First-principles data

When W$_{2}$Ru$_{3}$Pt$_{3}$ [P$\bar{6}$m2, no. 187] is calculated with DFT-r2SCAN, the ρ is 17.91 g/cm^3, the mean distance to the closest neighbouring atom is 2.713 Å, the lattice parameter along the a axis is 5.536 Å, the c lattice constant is 4.388 Å and the mean distance d$_{avg}$ of the 12 nearest atoms from the Pt site is 2.742 Å.

We ran DFT-HSE06 on KCuF$_{2}$ [I$\bar{4}$2d, no. 122] and found that its ρ is 3.565 g/cm^3, its mean distance to the closest neighbouring atom is 2.226 Å, its lattice parameter along the a axis is 6.138 Å, its c lattice constant is 6.956 Å and its mean distance d$_{avg}$ of the 2 nearest atoms from the F site is 2.094 Å.

When V$_{3}$IrGeSi$_{3}$ [R3, no. 146] is calculated with DFT-r2SCAN, the ρ is 7.793 g/cm^3, the mean distance to the closest neighbouring atom is 2.429 Å, the lattice parameter along the a axis is 6.643 Å, the c lattice constant is 8.396 Å and the mean distance d$_{avg}$ of the 13 nearest atoms from the V site is 2.710 Å.

When In$_{2}$Al$_{4}$N$_{3}$Sb$_{3}$ [P3m1, no. 156] is calculated with DFT-r2SCAN, the ρ is 4.984 g/cm^3, the mean distance to the closest neighbouring atom is 2.211 Å, the lattice parameter along the a axis is 3.845 Å, the c lattice constant is 19.38 Å and the mean distance d$_{avg}$ of the 4 nearest atoms from the Sb site is 2.602 Å.

When Sc$_{6}$Ga$_{2}$O [Fm$\bar{3}$m, no. 225] is calculated with DFT-r2SCAN, the ρ is 4.229 g/cm^3, the mean distance to the closest neighbouring atom is 2.377 Å, the lattice parameter along the a axis is 8.741 Å and the mean distance d$_{avg}$ of the 12 nearest atoms from the Ga site is 3.090 Å.

When Zn2SnSiSb2P2 [P1, no. 1] is calculated with DFT-HSE06, the ρ is 4.872 g/cm^3, the mean distance to the closest neighbouring atom is 2.416 Å, the lattice parameter along the a axis is 5.866 Å, the b-axis lattice constant is 5.880 Å, the c lattice constant is 7.051 Å and the mean nearest-neighbour (NN) distance of phosphorus for a coordination number of 4 is 2.406 Å.

When Zn$_{2}$SeTe [R3m, no. 160] is calculated with DFT-r2SCAN, the ρ is 5.470 g/cm^3, the mean distance to the closest neighbouring atom is 2.504 Å, the lattice parameter along the a axis is 4.169 Å, the c lattice constant is 20.41 Å and the min. NN distance for Zn is 2.450 Å.

We ran DFT-r2SCAN on V$_{2}$MoW [Pmmm, no. 47] and found that its ρ is 10.93 g/cm^3, its mean distance to the closest neighbouring atom is 2.622 Å, its mean nearest-neighbour (NN) distance of molybdenum for a coordination number of 8 is 2.661 Å and its mean nearest-neighbour (NN) distance of tungsten for a coordination number of 8 is 2.661 Å.

We ran DFT-r2SCAN on In2SnSTe2 [P3m1] and found that its ρ is 6.128 g/cm^3, its mean distance to the closest neighbouring atom is 2.963 Å, its lattice parameter along the a axis is 4.328 Å, its c lattice constant is 10.62 Å and its mean distance d$_{avg}$ of the 6 nearest atoms from the Sn site is 3.049 Å.

We ran DFT-HSE06 on Rb4IBr3F4 [Amm2] and found that its ρ is 3.792 g/cm^3, its mean distance to the closest neighbouring atom is 2.579 Å, its lattice parameter along the a axis is 5.808 Å, its b-axis lattice constant is 5.823 Å, its c lattice constant is 20.32 Å and its mean nearest-neighbour (NN) distance of bromine for a coordination number of 2 is 2.516 Å.

We ran DFT-r2SCAN on CdHfO$_{3}$ [R$\bar{3}$, no. 148] and found that its ρ is 8.567 g/cm^3, its mean distance to the closest neighbouring atom is 2.081 Å, its lattice parameter along the a axis is 5.518 Å, its c lattice constant is 14.95 Å and its mean distance d$_{avg}$ of the 6 nearest atoms from the Hf site is 2.097 Å.

We ran DFT-r2SCAN on HfVGe$_{4}$ [C2/m, no. 12] and found that its ρ is 8.845 g/cm^3, its mean distance to the closest neighbouring atom is 2.694 Å, its lattice parameter along the a axis is 9.093 Å, its b-axis lattice constant is 3.355 Å, its c lattice constant is 6.873 Å and its conventional-cell β is 111.4 deg.

We ran DFT-r2SCAN on Y$_{2}$LuAlO$_{6}$ [R$\bar{3}$, no. 148] and found that its ρ is 6.538 g/cm^3, its mean distance to the closest neighbouring atom is 2.011 Å, its lattice parameter along the a axis is 5.603 Å, its c lattice constant is 13.33 Å and its mean distance d$_{avg}$ of the 3 nearest atoms from the Y site is 2.231 Å.

When HfTa2 [P-62m] is calculated with DFT-r2SCAN, the ρ is 15.28 g/cm^3, the mean distance to the closest neighbouring atom is 2.934 Å, the lattice parameter along the a axis is 5.177 Å, the c lattice constant is 5.060 Å and the mean distance d$_{avg}$ of the 12 nearest atoms from the Ta site is 3.022 Å.

We ran DFT-r2SCAN on Mg$_{4}$PdCu [I422, no. 97] and found that its ρ is 4.046 g/cm^3, its mean distance to the closest neighbouring atom is 2.712 Å, its lattice parameter along the a axis is 6.379 Å, its c lattice constant is 5.389 Å and its mean distance d$_{avg}$ of the 10 nearest atoms from the Pd site is 2.715 Å.

Measurements on unstrained AuCu (tetra-auricupride, P4/mmm) find a density of 15.03 g/cm³. When L10 AuCu (-2.4% uniaxial strain along [001]) is calculated with DFT-r2SCAN, the ρ is 14.89 g/cm^3, the mean distance to the closest neighbouring atom is 2.697 Å and the shortest center-to-vertex distance in the Cu coordination polyhedron is 2.697 Å.